Calculated properties

## amorphous In-Ga oxide (In:Ga = 1:5), Ga atom (bonded to 5 O; to 4 O without the defect; 2.79 Å from the defect) at interstitial H (charge -1; as a hydroxyl; nearest metals Ga at 2.4 Å, Ga at 2.6 Å, Ga at 2.7 Å, Ga at 2.7 Å and Ga at 2.8 Å)
DFT-r2SCAN results
remark: such values missed their lab check; a learned potential made the glass; metals trap two of the electrons, and in HSE06 such forms are almost never as stable as charge +1
quadrupole interaction constant C_Q of the ⁷¹Ga nucleus: -19.4 MHz
EFG asymmetry parameter η: 0.89